First-principles data

Q: What does AM05 give for MgIn in Pm-3m?
A: The theoretical E_gap is 0.00 eV.

Task: estimate the PBE+D3(BJ) result for GaAuSeTe in P-3m1.
Answer: mass per unit volume 7.970 g/cm³, a-axis length 3.733 Å, unit-cell parameter c 16.34 Å and mean bond length between the Au site and its 4 nearest neighbours 2.741 Å

Task: estimate the PBE+D3(BJ) result for NbNBr in P3m1.
Answer: average DOS within approximately ±0.2 eV of the Fermi level 1.088 states/eV per atom

Task: estimate the PET-OMAD-S (machine-learned potential) result for SiGe in P3m1 (-0.8% biaxial strain in the (0001) plane).
Answer: lowest zone-center optical phonon frequency (negative if imaginary) 52.65 1/cm

Task: estimate the PBEsol result for Bi2InGaO6 in R3.
Answer: cell volume per atom 13.7 Å³/atom

Q: What does PBEsol give for intermetallic MgZrRuIn in P4mm (ε_[110] = -1.5%, uniaxial)?
A: The a-axis length is 3.248 Å, the unit-cell parameter c is 7.090 Å, the mass per unit volume is 7.359 g/cm³, the mean NN distance is 2.786 Å, the minimum first-shell distance around Ru is 2.685 Å and the longest Ru bond length in the first coordination shell is 2.797 Å.

Q: What does optB88-vdW give for HfSSe in P3m1 ((0001)-plane biaxial strain: +2%)?
A: The cell volume per atom is 24.7 Å³/atom.

Task: estimate the PBE result for titanium zirconium molybdenum silicide (Ti2ZrMoSi4) in Pm (ε_[100] = +2.4%, uniaxial).
Answer: average DOS within approximately ±0.2 eV of the Fermi level 0.553 states/eV per atom, E(ε) − E(0) 6.571 meV/atom and uniaxial stress (tension positive) 5.694 GPa

Q: What does PBEsol give for titanium vanadium oxide (TiVO4) in Cmmm (-2.4% biaxial strain in (100), no Poisson relaxation)?
A: The mean NN distance is 1.893 Å, the minimum first-shell distance around V is 1.872 Å and the longest V bond length in the first coordination shell is 1.919 Å.

Task: estimate the MACE-MPA-0 (machine-learned potential) result for CsCl-type LiHg in Pm-3m.
Answer: VRH shear modulus G 17.99 GPa, Young's modulus E in the Hill approximation 44.74 GPa, elastic stiffness c11 42.01 GPa, elastic stiffness c12 22.59 GPa, elastic stiffness c44 27.16 GPa and VRH Poisson's ratio 0.243

Task: estimate the PBE result for cadmium lead telluride (CdPb2Te3) in P-3m1 (remark: doubtful: the gap is so narrow that the bands may be inverted).
Answer: harmonic average of the effective mass of holes over crystal directions 0.444 m₀

Task: estimate the PBEsol result for delafossite RhCuO2 in R-3m (shear strain of +2.25% between the [0001] and [1-100] directions) (remark: doubtful).
Answer: ⟨ε∞⟩ 12.02 and direction-averaged n(0) 3.467